crystal & symmetry & theory & density [g/cc] & crystal binding energy relative to isolated atoms [eV/atom] & total DOS at the Fermi energy [per eV per atom] \\
\hline
orthorhombic MnUN$_{2}$ & Pmmn, orthorhombic & DFT (r2SCAN) & 9.45 & 5.64 & 0.09 \\